Simulation summary

According to r2SCAN meta-GGA, the (001) surface of Ti2BN (Cmcm) (film 7.5 angstroms in thickness) has a surface energy of 3.00 J/m².

According to HSE06 hybrid DFT, the (100) surface of Ti5ZnSb2 (I4/mcm) (film 10.4 angstroms in thickness) (remark: doubtful: it includes the strain energy of another functional's geometry) has a surface energy of 1.65 J/m².

At the DFT (PBEsol) level, the (110) surface of Ta2Ni5 (Ibam) (film 11.0 angstroms in thickness) shows a surface energy of 2.54 J/m².

According to HSE06 hybrid DFT, the (100) surface of SrAg5In (I-4m2) (3.6 Å film) (remark: doubtful: it includes the strain energy of another functional's geometry) has a surface energy of 0.77 J/m².

According to r2SCAN meta-GGA, the (10-10) surface of Rh2Pd7 (P-31m) (film 4.1 angstroms in thickness) has a surface energy of 1.99 J/m².

According to PET-OMat-S (machine-learned potential), the (101) surface of YAg8 (I4/mmm) (film 7.6 angstroms in thickness) has a surface energy of 0.81 J/m².

According to DFT (PBEsol), the (101) surface of LaSc5Al4 (P4/mmm) (film 13.2 angstroms in thickness) has a surface energy of 1.50 J/m².

According to DFT (PBEsol), the (10-11) surface of Nb3W2Mo2 (R-3m) (film 3.8 angstroms in thickness) has a surface energy of 3.46 J/m².

According to DFT-LDA, the (010) surface of CsHSe (P21/m) (film 11.1 angstroms in thickness) (remark: doubtful: it includes the strain energy of another functional's geometry) has a surface energy of 0.21 J/m².

At the HSE06 hybrid DFT level, the (010) surface of SrRu2Ge2 (Fddd) (film 7.8 angstroms in thickness) (remark: doubtful: it includes the strain energy of another functional's geometry) shows a surface energy of 1.75 J/m².

According to DFT-LDA, the (100) surface of SrMg2Rh2 (P4/mbm) (film 3.9 angstroms in thickness) (remark: doubtful: it includes the strain energy of another functional's geometry) has a surface energy of 1.24 J/m².

According to HSE06 hybrid DFT, the (010) surface of dinickel silicide (Pmmn) (film 9.4 angstroms in thickness) (remark: doubtful: it includes the strain energy of another functional's geometry) has a surface energy of 2.10 J/m².

According to r2SCAN meta-GGA, the (001) surface of Au2Ag8Zn (C2/m) (film 12.3 angstroms in thickness) has a surface energy of 1.11 J/m².

At the DFT (PBEsol) level, the (101) surface of Ti2Co2Pd (P4/mbm) (film 7.9 angstroms in thickness) shows a surface energy of 2.37 J/m².

At the r2SCAN meta-GGA level, the (11-20) surface of Zn5SSe3Te (R3m) (film 4.0 angstroms in thickness) shows a surface energy of 0.30 J/m².

According to r2SCAN meta-GGA, the (110) surface of Co2Pt3Cu (P4/mmm) (7.6 Å film) (remark: doubtful: it includes the strain energy of another functional's geometry) has a surface energy of 2.11 J/m².

At the DFT (PBEsol) level, the (11-20) surface of AuGa (P63/mmc) (film 9.6 angstroms in thickness) shows a surface energy of 0.96 J/m².

At the DFT (PBEsol) level, the (001) surface of YSc2N3 (P4/nmm) (film 13.8 angstroms in thickness) shows a surface energy of 0.83 J/m².

At the r2SCAN meta-GGA level, the (010) surface of Au4Ag3 (Immm) (10.2 Å film) shows a surface energy of 1.06 J/m².

At the r2SCAN meta-GGA level, the (100) surface of Y2Ge3N4O3 (P-421m) (film 3.9 angstroms in thickness) shows a surface energy of 2.01 J/m².

According to SevenNet-l3i5 (machine-learned potential), the (101) surface of Mg4GaSn (P4/mmm) (film 15.2 angstroms in thickness) has a surface energy of 0.42 J/m².

At the DFT (PBEsol) level, the (001) surface of NbIr (P21/m) (film 4.9 angstroms in thickness) shows a surface energy of 2.27 J/m².

At the AM05 level, the (100) surface of SrCrMn2F8 (Cmmm) (film 3.5 angstroms in thickness) (remark: not the ground state; doubtful: it includes the strain energy of another functional's geometry) shows a surface energy of 0.48 J/m².

At the DFT (PBEsol) level, the (100) surface of ScCuB (Cmcm) (film 6.8 angstroms in thickness) shows a surface energy of 2.38 J/m².

According to r2SCAN meta-GGA, the (110) surface of FeZn2 (I4/mmm) (film 9.1 angstroms in thickness) has a surface energy of 1.56 J/m².

According to HSE06 hybrid DFT, the (010) surface of barytocalcite BaCaC2O6 (film 7.8 angstroms in thickness) has a surface energy of 0.74 J/m².

At the PET-OMat-S (machine-learned potential) level, the (10-11) surface of W3Te4 (R-3) (14.1 Å film) shows a surface energy of 0.26 J/m².

According to HSE12s, the (001) surface of K2Ag2GeS4 (Fddd) (film 20.7 angstroms in thickness) (remark: doubtful: it includes the strain energy of another functional's geometry) has a surface energy of 0.19 J/m².

According to HSE06 hybrid DFT, the (11-20) surface of NaGeP (P63mc) (film 7.2 angstroms in thickness) has a surface energy of 0.74 J/m².

According to r²SCAN+D3(BJ)-ATM, the (001) surface of Sc5S2 (C2/c) (15.5 Å film) (remark: doubtful: it includes the strain energy of another functional's geometry) has a surface energy of 1.49 J/m².

At the DFT (PBEsol) level, the (110) surface of TiPdNiAl (F-43m) (film 8.5 angstroms in thickness) shows a surface energy of 1.80 J/m².

At the MEAM (force field) level, the (001) surface of PtCu8 (I4/mmm) (film 5.4 angstroms in thickness) shows a surface energy of 1.48 J/m².